crystal & symmetry & theory & remark & formation energy per atom [eV atom⁻¹] & observed \\
\hline
tetragonal K$_4$Li$_4$TeS$_3$ & I4mm, #107 & PET-OMAD-S (machine-learned potential) & - & -1.2 & - \\
rock-salt TiC & Fm$\bar{3}$m, #225 & PET-MAD-S 1.6 (machine-learned potential) & - & -1.0 & formation enthalpy -184.1 kJ/mol, or -0.95401 eV/atom (NaCl type, 298 K) \\
orthorhombic In$_3$PAsSb & Imm2, #44 & PET-OMAD-S (machine-learned potential) & - & -0.1 & - \\
tetragonal VPdSi (vanadium palladium silicide) & P4/nmm, #129 & GGA-PBEsol & - & -0.2 & - \\
monoclinic GaAl$_2$PSb$_2$ & Cm, #8 & PET-MAD-S 1.6 (machine-learned potential) & - & -0.3 & - \\
trigonal HfWN (hafnium tungsten nitride) & P3m1, #156 & GGA-PBE & - & -0.7 & - \\
scheelite-type KTcO$_4$ & I4$_1$/a, #88 & SevenNet-0 (machine-learned potential) & - & -1.7 & formation enthalpy -1.788 eV/atom (298 K) \\
hexagonal Au-Ag-Ga compound AuAg$_2$Ga & P$\bar{6}$m2, #187 & AM05 & doubtful: it includes the strain energy of another functional's geometry & -0.1 & - \\